According to r2SCAN, the Ba2MgO3(001) surface (space group No. 15) (top layer O, then Ba) has a surface energy σ of 0.79 J m⁻².